Simulation summary

When InGaZnO4 (space group R3m) with 6.25% Tl substitution on the In sublattice (7.7×10²⁰ cm⁻³) (crystalline, separate Ga and Zn layers, periodic dopants (q = 0), undoped r2SCAN cell, w/o SOC) is calculated with r²SCAN (remark: not checked against measurements), the shift of the valence band maximum on doping, referenced to the host atomic cores is 0.003 eV, the retained spectral weight at the valence band maximum (VBM) is 100 %, the thallium character of the valence band edge is 0.1 %, the doping-induced conduction band edge shift (aligned at the host cores) is -0.070 eV, the conduction-band-edge spectral weight after doping is 98 % and the Tl share of the CB edge is 4.6 %.

We ran r2SCAN+rVV10 on (Ca, Si)-codoped w-AlN with Ca on 16.7% and Si on 16.7% of cation sites ((0001) film, -1% epitaxial strain, one Al32Ca8Si8N48 SQS supercell) (remark: not checked against measurements) and found that its unit-cell parameter a is 3.149 Å and its unit-cell parameter c is 5.112 Å.

We ran HSE06 on r2SCAN geometries on R3m InGaZnO4 with 25% of the In atoms replaced by Ce (3.1×10²¹ cm⁻³) (crystalline, separate Ga and Zn layers, periodic dopants (q = 0), undoped r2SCAN cell, w/o SOC) (remark: not checked against measurements; other states lie between the host-like edges) and found that its calculated energy gap between the highest occupied and lowest unoccupied bands of the doped cell on the k-point mesh is 0.275 eV.

We ran HSE on Cl occupying the oxygen site in a-InGaZnO4 (O site, original bond lengths 1.97 Å (Zn) and 2.06, 2.20, 2.21 Å (In)) (remark: a learned potential made the glass; not checked against measurements; one site in one model) and found that its ΔE_rxn of O vacancy filling (½Cl2 reference, charge 0 → +1, EF = EC, negative when favored) is -1.08 eV and its ΔE_rxn of O vacancy filling (½Cl2 reference, charge +2 → +1, EF = EC, negative when favored) is -1.54 eV.

We ran GGA-PBEsol on zirconium monophosphide (ZrP) (space group Fm-3m) (remark: not checked against measurements) and found that its AFS (sum of spin-up and spin-down) is 32.4 Å⁻², its average carrier speed at the Fermi level is 8.39 ×10⁵ m/s and its density of states at the Fermi level is 0.455 states/(eV atom).

We ran RPBE on rescaled r2SCAN geometries on interstitial B in CuAl2 (space group I4/mcm) (under 1 bar each of B2H6 and H2, if no compound forms) (remark: not checked against measurements) and found that its log₁₀ ceq (dissolved B atoms per host atom, T = 100 °C) is -7.2.

When adsorbed AlCl3 on a bare α-MoO3 (010) surface (undissociated, 0.77 molecules/nm²) is calculated with r2SCAN+rVV10, the E_def(surface) is 0.19 eV, the adsorbate distortion energy is 0.27 eV, the interaction energy of the deformed adsorbate and surface is -1.56 eV, the E_ads,nl (nonlocal dispersion part of the adsorption energy) is -0.33 eV, the ΔZPE_ads is 0.03 eV and the highest harmonic wavenumber of the adsorbate is 581 cm^-1.

When a freestanding (111)-oriented Hf0.5Zr0.5O2 thin film 8 cation layers thick, cut from the ferroelectric orthorhombic Pca2_1 phase (polar axis c, Hf and Zr in alternate planes, in-plane lattice relaxed, with areas as cut, bare) is calculated with r2SCAN+rVV10 (remark: not checked against measurements; includes the effect of the field from its faces' net charge), the surface excess energy per unit area relative to the parent crystal, averaged over both sides is 1.743 J m-2 and the total energy relative to the bulk m-phase (P21/c) is 347.3 meV per cation.

We ran r2SCAN+rVV10 on a shorted capacitor of polar (Pca21) Hf0.5Zr0.5O2 (111) between Cu(111) electrodes (6 cation planes thick, ordered alloy, fcc Cu strained to fit the film, abrupt single-domain model, polarization counted from cubic fluorite, at the interface that the polarization points toward) (remark: not checked against measurements; the electrode is strained by up to 5.7%) and found that its number of contacts per unit area between film O and electrode Cu atoms is 6.6 per nm², its length of the shortest contact between oxygen in the film and copper in the electrode is 2.01 Å, its ⟨d⟩ of O(film)–Cu(electrode) contacts is 2.09 Å, its number of contacts per unit area between film Hf and electrode Cu atoms is 15.5 per nm², its length of the shortest contact between hafnium in the film and copper in the electrode is 2.89 Å and its ⟨d⟩ of Hf(film)–Cu(electrode) contacts is 3.25 Å.

We ran HSE06 (partly with r2SCAN force constants) + T-matrix on a Ce-on-Mg substitution in magnesia (MgO) (q = +2) (remark: not checked against measurements; the defect's scattering is probably a little low; a weak resonance can come from the cell's size) and found that its phonon-scattering resonance frequency f_res is 4.0 THz.

When gaseous SeHCl (name: chlorohydridoselenium) is calculated with binary-encounter-Bethe (BEB) theory on Hartree-Fock orbitals with an ωB97M-V threshold (remark: not checked against measurements), the 70 eV total electron ionisation (EI) cross-section is 7.66 Å², the 100 eV total electron ionisation (EI) cross-section is 7.20 Å², the 200 eV total electron ionisation (EI) cross-section is 5.41 Å², the 500 eV total electron ionisation (EI) cross-section is 3.03 Å² and the 1000 eV total electron ionisation (EI) cross-section is 1.80 Å².

When a single gas-phase pair of neutral Rb and Xe atoms (lowest state found, referenced to the free atoms) is calculated with scalar-relativistic MP2 (remark: not checked against measurements), the interatomic potential energy U(r) at r = 0.9 Å is 398.8 eV, the interatomic potential energy U(r) at r = 1 Å is 269.6 eV, the interatomic potential energy U(r) at r = 1.1 Å is 188.5 eV, the interatomic potential energy U(r) at r = 1.2 Å is 134.1 eV, the interatomic potential energy U(r) at r = 1.3 Å is 96.77 eV and the interatomic potential energy U(r) at r = 1.4 Å is 70.80 eV.

When the gas-phase DEA channel MoO2Cl(OH) + e⁻ → MoO2Cl + OH⁻ is calculated with ωB97M-V//ωB97X-D3(BJ) (remark: not checked against measurements), the thermodynamic threshold energy at 0 K is 2.79 eV.

When the gas-phase dissociation MoMeCl2 → MoCl2 + CH3 is calculated with PBE0-D3(BJ)//ωB97X-D3(BJ) (remark: not checked against measurements), the bond dissociation energy at 0 K is 2.45 eV.

We ran transition-state theory on ωB97M-V//PBE0-D3(BJ) on the gas-phase reaction Si(NMe2)3(OMe) → SiH(NMe2)3 + HCHO (remark: not checked against measurements) and found that its log10 k_uni (s⁻¹) in the high-pressure limit at 200 °C is -22.4, its log10 k_uni (s⁻¹) in the high-pressure limit at 300 °C is -16.2 and its log10 k_uni (s⁻¹) in the high-pressure limit at 400 °C is -11.9.

We ran RPBE//r2SCAN+rVV10 on initially clean rutile SnO2(110) with 0.8 O atoms per nm² each replaced by 2 Cl atoms (in-plane supercell area: 1.29 nm2) (remark: sensitive to the slab's thickness) and found that its change in vacuum level on surface modification, aligned to the potential in the slab interior is 0.20 eV.

We ran transition-state theory on ωB97M-V//r2SCAN+rVV10 on the reaction C3H9OSi* + H2 → C3H10OSi + H* at a full inhibitor layer of (dimethylamino)trimethylsilane (bound by SiMe3(NMe2) + H* → SiC3H9* + C2H7N; 3.9 per nm²) on amorphous Ta2O5 with 4.7 OH per nm² (1.27 nm² cell, gas at 10 Pa) (remark: r2SCAN+rVV10 missed its lab check on layers' densities and losses; one patch of a glass that a learned potential made; the slab has a lower form) and found that its activation energy for reaction out of the adsorbed state from the Arrhenius equation at 250 °C is 1.78 eV, its decadic logarithm of the rate coefficient in s⁻¹ for reaction out of the adsorbed state at 250 °C is -7.6, its log10(k_−1/s⁻¹) for the reverse step at 250 °C is 12.5 and its log10 γ (γ = reaction probability per collision) at 250 °C is -19.8.

We ran RPBE + transition-state theory with r2SCAN vibrations on PdSi (space group Pnma) (stoichiometric crystal) (remark: the same calculation in r2SCAN missed its lab check on diffusion in compounds; a lower path may exist) and found that its Ea of the net-transport (non-tracer) diffusivity of Si along b at 300 °C is 1.59 eV, its log10 of the mass-transport (non-tracer) diffusion coefficient of Si along the b axis in cm²/s at 100 °C is -23.2, its log10 of the mass-transport (non-tracer) diffusion coefficient of Si along the b axis in cm²/s at 300 °C is -15.8 and its log10 of the mass-transport (non-tracer) diffusion coefficient of Si along the b axis in cm²/s at 400 °C is -13.7.

We ran r2SCAN+rVV10 on the etch step (*O)2SiF2 + NH3(g) → (*O)SiF2(NH2) + *OH (NH3 breaking the Si-O back bond; once the site has reacted with 1 HF) on a-SiO2 surface with OH coverage of 4.1 nm⁻² (1.45 nm² slab cell, reaction at the Si with starting bonds of 1.57 and 1.58 Å to F and 1.59 and 1.61 Å to O, of which the 1.59 Å one is cleaved) (remark: one patch of a glass that a learned potential made; one site of one small amorphous model; other bonds change too; the saddle covers only part of the step; the surface is metastable, as it has a lower form; charges from the smooth valence density) and found that its Bader charge of the reacting Si atom at the transition state is 3.24 e, its Bader charge of the reacting O atom at the transition state is -1.53 e, its Bader charge of the reacting N atom at the transition state is -1.60 e and its Bader charge of the reacting H atom at the transition state is 0.55 e.

We ran r2SCAN+rVV10 on the reaction HfCpCl3 → C5H4Cl3Hf* + H* (by C-H scission; HfCpCl3 = trichloro(cyclopentadienyl)hafnium) at a full inhibitor layer of acetic acid (bound by AcOH → C2H3O2* + ½ H2; 7.6 per nm²), less one molecule per cell, on clean Ru(0001) (1.57 nm² periodic slab model) and found that its reacting C-H distance at the transition state is 1.65 Å, its reacting H-Ru distance at the transition state is 1.63 Å and its reacting C-Ru distance at the transition state is 2.46 Å.

When interstitial Sb in amorphous InGaZnO4 (εF = Eg/2, referenced to the VBM) is calculated with DD-PBE0 on r2SCAN geometries (remark: not checked against measurements; a learned potential made the glass; the cell was lower at charge +3 and +4, which isn't counted), the most stable charge state is 5 e.

When NH3 on C6H6-precovered Mo(110) (1.1 C6H6/nm²) (periodic surface cell of 1.75 square nanometres) is calculated with rev-vdW-DF2, the d_min(N–Mo), adsorbate N to surface Mo is 2.30 Å and the longest N-H bond length in the adsorbate is 1.03 Å.

When the reaction 1/2 [NiCl2]2(g) + 6 SiH3Cl(g) → NiSi2(s) + 4 SiCl2(g) + 9 H2(g) is calculated with RPBE//rev-vdW-DF2 (remark: this method missed its lab check, putting depositions too far uphill), the electronic energy of reaction is 2.18 eV, the free energy change of the reaction at 200 °C, 1 bar of each gas is -1.82 eV, the free energy change of the reaction at 300 °C, 1 bar of each gas is -2.55 eV and the free energy change of the reaction at 400 °C, 1 bar of each gas is -3.29 eV.

When one HF molecule in a-C:H network whose H atomic fraction is 36% (represented by C96H54) is calculated with r2SCAN+rVV10 (remark: not checked against measurements; the glass is a bond-switching model), the median permeation barrier over 5 cells (highest point on the lowest-barrier path through the glass, relative to the free gas) is 0.63 eV, the ZPE-corrected permeation barrier (highest point on the lowest-barrier path through the glass, relative to the free gas, median of 5 cells) is 0.69 eV, the median Ea for diffusion (highest transition state on the easiest route through the glass vs. the most stable site, n = 5 cells) is 1.15 eV and the zero-point-corrected migration barrier (maximum along the most favorable pathway through the glass, referenced to the deepest site, median of 5 simulation cells) is 1.16 eV.